Computed values

RPBE//rev-vdW-DF2 predicts that formation of cyclo[C(CH2CH3)CH2CH2CH2CH2]* and H* from cyclo[CH(CH2CH3)CH2CH2CH2CH2]* on the Ru(10-15) facet (remark: not checked against measurements) has an energy change of the surface reaction, each species adsorbed on its own of -0.06 eV.
rev-vdW-DF2 predicts that the reaction MoCp(NO)* → Mo(Cp)* + NO* on Mo(110) (remark: this method puts whole depositions too far uphill) has an energy change of the surface reaction, each species adsorbed on its own of 0.16 eV.